Simulation summary

SrAgO2 in #123
functional: GGA-PBEsol
electronic density of states near the Fermi level (within about 0.4 eV): 0.162 states/eV per atom

Bi2Sb2As3P in #8
functional: HSE
calculated band gap: 0.00 eV

Sc4CNO2 in #139, (100)-oriented surface, 4.5 Å thick film
functional: HSE
remark: doubtful
electronic density of states near the Fermi level (within about 0.2 eV): 0.348 states/eV per atom

CsKCd2P2 in P-3m1
functional: GGA-PBEsol
calculated largest energy gap near the Fermi level: 0.336 eV
calculated occupied-unoccupied gap: 0.336 eV

Mo3Pd13 in #38, neutral V_Mo center (next to 1 Mo and 11 Pd), 32 atoms per supercell
functional: r²SCAN
mean outward relaxation of the nearest neighbours around the defect: -0.004 Å
maximum change in position of a host atom: 0.114 Å

Pb2CdI6 in #162
functional: rev-vdW-DF2
remark: doubtful
electron effective mass: 0.46 m_0

Ca2SnO4 in #55, Ga_Sn center, substituted fraction x = 1/8
functional: HSE
remark: doubtful: it includes the strain energy of another functional's geometry
energy of substitution: 2.74 eV

Co2Pd5AuNi6 in #5
functional: GGA-PBEsol
crystallographic density Dx: 11.36 g/cm3
average nearest-neighbor distance: 2.486 Å
lattice parameter a: 4.408 Å
lattice parameter b: 18.80 Å
cell parameter along the c axis: 4.408 Å
β (conventional cell): 106.2 °

CsTiTeSe in Cc
functional: r2SCAN+rVV10
cell volume per atom: 37.7 Å³/atom

Ca2Ir3AuGe4 in P-4m2
functional: HSE
electronic density of states near the Fermi level (within about 0.4 eV): 0.463 states/eV per atom

Co2Pt3NiCu2 in P-1
functional: HSE
calculated band gap: 0.00 eV

WInO4 in #65, (010)-oriented surface, 14.1 Å thick film
functional: HSE
calculated band gap: 0.00 eV

NdSF in #129, (100)-oriented surface, 5.8 Å thick film
functional: HSE12
IP: 6.02 eV

Sr2MgPt2Sn3 in #8
functional: GGA-PBEsol
bulk modulus K: 60 GPa

Ag4Cl3Br in #121, Se_Cl center (site 2 of 2), substituted fraction x = 1/12
functional: r²SCAN
lattice parameter a: 5.879 Å
cell parameter along the c axis: 12.69 Å
avg. dopant–NN distance (4 neighbors): 2.505 Å
change in cell volume per atom: -0.925 %

Ni3Ge2 in R-3m, (0001) surface, 12.2 Å film
functional: r²SCAN
workfunction: 4.73 eV

Sn2SSe3 in P1, As substituting for Se (site 5 of 6), 1 in 12
functional: HSE06+D3(BJ)
calculated occupied-unoccupied gap: 0.000 eV

InAl3P4 in #160, neutral V_P center (site 1 of 4), 32-atom supercell, elemental reference states
functional: GGA-PBEsol
remark: doubtful
E_f: 2.27 eV

C54 TiSi2 in Fddd, Mg substituting for Ti, 1 in 12
functional: r²SCAN
lattice parameter a: 4.778 Å
lattice parameter b: 8.258 Å
cell parameter along the c axis: 8.586 Å
avg. dopant–NN distance (10 neighbors): 2.759 Å
change in cell volume per atom: 1.151 %

MgZn5SSe5 in #6, neutral Mg_Zn center (site 4 of 5), 24-atom supercell, elemental reference states
functional: r²SCAN
E_f: -1.16 eV

CoMoAs2 in P63/mmc
functional: OFR2
electronic density of states near the Fermi level (within about 0.2 eV): 0.518 states/eV per atom

Cu2NiSnO4 in #10, neutral O_i center, 32-atom supercell, elemental reference states
functional: GGA-PBEsol
E_f: -0.46 eV

Mg2SnZnO4 in #25, Al_Zn center, substituted fraction x = 1/4
functional: PET-OMat-S+D3(BJ) (machine-learned potential)
energy of substitution: -2.64 eV

HfNiAuAl in #164, (10-10)-oriented surface, 11.0 Å thick film
functional: r²SCAN
average nearest-neighbor distance: 2.521 Å
separation of the film's two opposite outermost atomic planes: 9.744 Å
smallest interatomic separation: 2.431 Å

Pb2SnS3 in #44
functional: HSE
calculated band gap: 0.52 eV

Rh2PdAl3 in #123, Hg_Al center (8-fold site), 8.33% Hg substitution
functional: WC
electronic density of states near the Fermi level (within about 0.4 eV): 0.378 states/eV per atom

CsRbSr2Cl6 in #65
functional: PET-OMat-S+D3(BJ) (machine-learned potential)
remark: doubtful: the cell and its end members may not have kept one structure
enthalpy of mixing ΔH_mix from the P4/mbm end members CsSrCl3 and RbSrCl3: 1.488 meV/atom

Pt2SeS in #77
functional: HLE17
calculated band gap: 0.22 eV

TiMoSi in P31m
functional: r²SCAN
lattice parameter a: 6.904 Å
cell parameter along the c axis: 3.270 Å

Ge3C in #44
functional: r²SCAN
cell volume per atom: 17.0 Å³/atom

PdAu2Cu2Zn2 in #12, (001)-oriented surface, 6.3 Å thick film
functional: HSE
remark: doubtful: it includes the strain energy of another functional's geometry
surface energy γ: 1.29 J m⁻²

Hf3Ti2Se10 in #12
functional: rVV10
electronic density of states near the Fermi level (within about 0.4 eV): 0.267 states/eV per atom